Ca8AlV3O16 (space group P-1, #2) by r²SCAN+U -> mass density 3.82 g/cm3, formation energy ΔE_cp relative to the most competing phases 28 meV per atom
MoO3 (space group Pmc21) by DFT-r2SCAN -> mass density 4.38 g/cm3, formation energy ΔE_cp relative to the most competing phases 15 meV per atom, cohesive energy of the solid 5.59 eV/atom; vs observed: MoO3 (orthorhombic, Pnma): density 4.71 g/cm³; MoO3 (rhombic, Pnma): cohesive energy 5.5367 eV per atom (0 K)
Ti2Os4SnSi (space group P4/mmm, #123) by DFT-r2SCAN -> mass density 14.32 g/cm3, formation energy ΔE_cp relative to the most competing phases 73 meV per atom, cohesive energy of the solid 6.70 eV/atom, DOS(E_F) 0.01 per eV per atom
W5Os4C4 (space group P63/mmc, #194), spin-unpolarized by DFT-r2SCAN -> mass density 18.39 g/cm3, cohesive energy of the solid 7.96 eV/atom, DOS(E_F) 0.32 per eV per atom
W4Sb3As3Te2Se6 (space group P3, #143) by r²SCAN+rVV10 -> mass density 7.27 g/cm3, cohesive energy of the solid 4.30 eV/atom
HoPt8 (space group I4/mmm, #139) by DFT-r2SCAN -> mass density 19.86 g/cm3, formation energy ΔE_cp relative to the most competing phases 22 meV per atom, DOS(E_F) 1.07 per eV per atom
CsCaSb (space group P4/nmm, #129) by r²SCAN+rVV10 -> mass density 3.83 g/cm3, formation energy ΔE_cp relative to the most competing phases -97 meV per atom, cohesive energy of the solid 2.96 eV/atom
BaB2S (space group P4/mmm, #123) by r²SCAN+rVV10 -> mass density 4.18 g/cm3, formation energy ΔE_cp relative to the most competing phases 36 meV per atom, cohesive energy of the solid 5.70 eV/atom
CoIrGa2 (space group P4/mmm, #123) by DFT-r2SCAN -> mass density 12.41 g/cm3, cohesive energy of the solid 4.68 eV/atom, DOS(E_F) 0.198 per eV per atom
Ti8Ta17W7 (space group Fm-3m, #225) by DFT-r2SCAN -> mass density 14.22 g/cm3, formation energy ΔE_cp relative to the most competing phases 61 meV per atom, cohesive energy of the solid 7.13 eV/atom, DOS(E_F) 1.20 per eV per atom
ordered In0.875Al0.125As (space group P-42m, #111) by r²SCAN+rVV10 -> mass density 5.42 g/cm3, formation energy ΔE_cp relative to the most competing phases 4 meV per atom, cohesive energy of the solid 3.31 eV/atom
3R-NbS2 (space group R3m) by r²SCAN+D4 -> mass density 4.36 g/cm3, formation energy ΔE_cp relative to the most competing phases -2 meV per atom; vs observed: density 4.4 g/cm³ (rhombohedral, 298 K)